{"formula": "Au2NiLa", "sg": "#63", "case": "(110) surface, d_slab = 11.5 Å", "xc": "GGA-PBEsol", "work function [eV]": 4.47}
{"formula": "AlCo3Mn2", "sg": "#65", "xc": "HISS", "net moment [μB/atom]": 1.91}
{"formula": "Pt6MoMg", "sg": "#123", "case": "Al incorporated on the Mg sublattice, site fraction 1/4", "xc": "OFR2", "density of states within about 0.4 eV of the Fermi level [states/eV per atom]": 0.705}
{"formula": "TaZr2C2N", "sg": "#156", "case": "(11-20) surface, d_slab = 6.5 Å", "xc": "HSE", "density of states within about 0.2 eV of the Fermi level [states/eV per atom]": 0.330}
{"formula": "HgEu", "sg": "#221", "case": "(110) surface, d_slab = 5.4 Å", "xc": "HSE", "net moment [μB/atom]": 3.70}
{"formula": "Zn2PbSrO2S2", "sg": "#156", "case": "isolated sheet, 1L nanosheet", "xc": "DFT-LDA", "energy of formation [eV/atom]": -1.37}
{"formula": "LaAuAl", "sg": "Imm2", "case": "neutral La-on-Au antisite, 24-atom cell, from the pure elements", "xc": "HSE", "remark": "doubtful: it includes the strain energy of another functional's geometry", "defect formation energy [eV]": 2.79}
{"formula": "CdPb5S6", "sg": "#12", "xc": "BEEF-vdW", "calculated smallest direct gap [eV]": 1.090}
{"formula": "orthorhombic CrB", "case": "(100) surface, d_slab = 5.8 Å", "xc": "HSE", "density of states within about 0.2 eV of the Fermi level [states/eV per atom]": 0.438}
{"formula": "SnSrO3", "sg": "#11", "case": "neutral Sr vacancy, 30-site supercell", "xc": "DD-r2SCANH", "calculated gap between filled and empty levels [eV]": 2.794, "net spin moment of the cell [μB]": 2, "largest spin moment on one atom [μB]": 0.831}
{"formula": "RuTiGe", "sg": "#62", "case": "Si incorporated on the Ge sublattice, site fraction 1/8", "xc": "r²SCAN", "density of states within about 0.4 eV of the Fermi level [states/eV per atom]": 0.458}
{"formula": "Ti5ScN6", "sg": "#12", "xc": "HSEsol", "density of states within about 0.4 eV of the Fermi level [states/eV per atom]": 0.302}
{"formula": "NiIr3", "sg": "#47", "case": "(110) surface, d_slab = 4.4 Å", "xc": "HSEsol", "calculated band gap [eV]": 0.00}
{"formula": "NiRu3Mo2", "sg": "#187", "xc": "GGA-PBEsol", "bulk modulus [GPa]": 286}
{"formula": "β-WP2", "case": "(100) surface, d_slab = 9.5 Å", "xc": "r2SCAN+SOC", "density of states within about 0.2 eV of the Fermi level [states/eV per atom]": 0.574}
{"formula": "SnMnF6", "sg": "#2", "case": "Cu incorporated on the Mn sublattice, site fraction 1/4", "xc": "DD-RSH-CAM", "calculated widest gap near the Fermi level [eV]": 8.499, "calculated gap between filled and empty levels [eV]": 8.499, "net spin moment of the cell [μB]": 4, "largest spin moment on one atom [μB]": 4.565}
{"formula": "V5Se4", "sg": "#87", "case": "Lu incorporated on the vanadium sublattice (12-fold site), site fraction 1/15", "xc": "GGA-PBEsol", "substitution energy [eV]": 1.10}
{"formula": "PdHf2Ge2", "sg": "#127", "xc": "optB88-vdW", "remark": "doubtful: it includes the strain energy of another functional's geometry", "energy of formation [eV/atom]": -0.59}
{"formula": "2H-Ag", "case": "Nb at a substitutional site, 6.25% Nb substitution", "xc": "HSE", "density of states within about 0.4 eV of the Fermi level [states/eV per atom]": 0.307}
{"formula": "AgMgCl3", "sg": "#148", "case": "(11-20) surface, d_slab = 13.0 Å", "xc": "GGA-PBEsol", "electron affinity [eV]": 4.09}
{"formula": "Cu2Pt3Ba", "sg": "#191", "case": "Rb incorporated on the Ba sublattice, site fraction 1/6", "xc": "GGA-PBEsol", "density of states within about 0.4 eV of the Fermi level [states/eV per atom]": 0.556}
{"formula": "Y8As3Te4S", "sg": "#166", "xc": "HSE", "energy of formation [eV/atom]": -1.79}
{"formula": "MoTa", "sg": "#99", "xc": "r2SCAN+SOC", "remark": "doubtful: it includes the strain energy of another functional's geometry", "energy of formation [eV/atom]": -0.17}
{"formula": "SnMg7", "sg": "#139", "case": "(100) surface, d_slab = 8.9 Å", "xc": "BEEF-vdW", "work function [eV]": 3.88}